Q: What does r2SCAN ΔSCF on r2SCAN+rVV10 geometries give for a C atom (in C2H5; bonded to 2 H and C, and to Hf of the surface) of the adsorbed product of the step GaEt3 → GaEt2* + Et* on bare m-HfO2(-111) surface (coverage 0.76 × 10¹⁴ cm⁻²) (remark: its lab check passed, but had no case like this; the product may have lower forms)?
A: The BE(C 1s) relative to E_vac of the surface prior to adsorption (single-line experimental calibration) is 287.51 eV.

Q: What does HSE06 ΔSCF on r2SCAN+rVV10 geometries give for a C atom (bonded to O and 2 C, and to O of the surface) of intact adsorbed acetone on hydroxylated m-ZrO2(-111) at a bridging OH coverage of 4.5 nm⁻² (coverage 0.75 × 10¹⁴ cm⁻²) (remark: its lab check passed, but had no case like this; a bond of the surface opens)?
A: The BE(C 1s) relative to E_vac of the surface prior to adsorption (single-line experimental calibration) is 292.58 eV.

Task: estimate the r2SCAN ΔSCF on r2SCAN+rVV10 geometries result for a C atom (in C6H16HfN2; bonded to 2 H, N and C; one of 2 alike) of the adsorbed product of the step O-H* + O-Hf(NEtMe)3* → (O)2Hf(NEtMe)2* + HNEtMe (earlier: Hf(NEtMe)4 binds at O-H and loses NEtMe as HNEtMe) on amorphous InGaZnO4 with 6.9 OH per nm² (coverage 0.86 per nm²) (remark: its lab check passed, but had no case like this; one small patch, and a learned potential made the glass; the surface is metastable, as it has a lower form; the product may have lower forms).
Answer: BE(C 1s) relative to E_vac of the surface prior to adsorption (single-line experimental calibration) 290.60 eV

Task: estimate the r2SCAN ΔSCF on r2SCAN+rVV10 geometries result for a C atom (bonded to 3 H and C; C-C 1.53 Å) of intact adsorbed acetylacetone (enol) on hydroxylated wurtzite ZnO(0001) (5.6 bridging OH/nm²) (coverage 0.92 × 10¹⁴ cm⁻²) (remark: the slab has an unscreened polarization field; the slab's own field lowers the top's lines by roughly 0.2 eV against the substrate's; at best metastable, as a reacted form is lower; a bond of the surface opens).
Answer: BE(C 1s) relative to E_vac of the surface prior to adsorption (single-line experimental calibration) 288.08 eV

Q: What does r2SCAN ΔSCF on r2SCAN+rVV10 geometries give for a C atom (in C3H11AlN; bonded to 3 H and N; one of 3 alike) of reacted AlH3(NMe3) (split into C3H11AlN (on Mo) and H (on Mo)) on adsorbate-free Mo (110) facet (coverage 0.89 × 10¹⁴ cm⁻²) (remark: its lab check passed, but had no case like this; other products may be lower; the hole is probably overscreened in this small cell; a charge-transfer final state, so the main line may lie higher)?
A: The C 1s BE (vs. EF, one-point calibration to experiment) is 287.57 eV.

Q: What does r2SCAN ΔSCF on r2SCAN+rVV10 geometries give for a C atom (bonded to 2 H, C and Zn, and to Ni of the surface) of intact adsorbed ZnEt2 on clean (010) face of orthorhombic NiSi (Pnma, shortest axis b) (coverage 0.44 × 10¹⁴ cm⁻²) (remark: its lab check passed, but had no case like this; the thin slab distorts; the surface is metastable, as it has a lower form; at best metastable, as a reacted form is lower)?
A: The C 1s BE (vs. EF, one-point calibration to experiment) is 283.49 eV.

Q: What does PBEsol ΔSCF on r2SCAN+rVV10 geometries give for a surface C atom (bonded to 2 H and Si, and to C of the adsorbate; 0.5 Å below the adsorbate-free surface's top heavy atom) beside reacted CF2 (turned into CHF2 (with H from the slab, on C)) on CH3-terminated α-cristobalite SiO2(101) (4.9 Si-CH3/nm²) (coverage 0.61 × 10¹⁴ cm⁻²) (remark: its lab check passed, but had no case like this; other products may be lower)?
A: The BE(C 1s) relative to E_vac of the surface prior to adsorption (single-line experimental calibration) is 289.57 eV.

Q: What does RPBE ΔSCF on r2SCAN+rVV10 geometries give for a C atom (bonded to 2 H, N and C; C-N 1.47 Å, C-C 1.52 Å; one of 3 alike) of intact adsorbed Zr(NEtMe)4 on adsorbate-free Ir (111) facet (coverage 0.63 × 10¹⁴ cm⁻²) (remark: its lab check passed, but had no case like this)?
A: The C 1s BE (vs. EF, one-point calibration to experiment) is 284.66 eV.

Task: estimate the RPBE ΔSCF on r2SCAN+rVV10 geometries result for a C atom (in CH3; bonded to 3 H, and to 3 Co of the surface) of the adsorbed product of the step AlMe3 → AlMe2* + Me* on adsorbate-free Co (0001) facet (coverage 1.19 × 10¹⁴ cm⁻²) (remark: its lab check passed, but had no case like this; the product may have lower forms).
Answer: C 1s BE (vs. EF, one-point calibration to experiment) 283.86 eV

Task: estimate the HSE06 ΔSCF on r2SCAN+rVV10 geometries result for a C atom (bonded to 3 H and C; one of 2 alike) of intact adsorbed acetone on a-Si2N2O whose surface holds 1.7 NH2, 3.4 OH and 3.4 NH per nm² (coverage 0.85 × 10¹⁴ cm⁻²) (remark: its lab check passed, but had no case like this; one small patch, and a learned potential made the glass; the surface is metastable, as it has a lower form).
Answer: BE(C 1s) relative to E_vac of the surface prior to adsorption (single-line experimental calibration) 289.95 eV

Q: What does PBEsol ΔSCF on r2SCAN+rVV10 geometries give for a C atom (bonded to 2 H, O and C; one of 4 alike) of intact adsorbed Si(OEt)4 on adsorbate-free Cu (111) facet (coverage 0.67 × 10¹⁴ cm⁻²) (remark: its lab check passed, but had no case like this)?
A: The C 1s BE (vs. EF, one-point calibration to experiment) is 286.55 eV.

Q: What does HSE06 ΔSCF on r2SCAN+rVV10 geometries give for a C atom (in a molecule with no bond to the surface; bonded to O and 2 C; one of 2 alike) of intact adsorbed 2,2,6,6-tetramethyl-3,5-heptanedione (enol) on hydroxyl-covered (0001) face of alpha-Al2O3 bearing 15.3 bridged OH groups per square nanometre (coverage 0.73 × 10¹⁴ cm⁻²) (remark: its lab check passed, but had no case like this; less sure, as electrons probably drifted into a level that the hole pulls down)?
A: The BE(C 1s) relative to E_vac of the surface prior to adsorption (single-line experimental calibration) is 292.16 eV.